DFT results

Compound  Space group  Theory  min. optical phonon freq. at Γ (imag. as negative) [cm⁻¹]
B₄N₂PAs  R3m, #160  GFN1-xTB (tight binding)  136.8